Calculated properties

We ran DFT (LDA) on ZnIn2Se4 (P-42m) and found that its bulk elastic modulus is 48 GPa.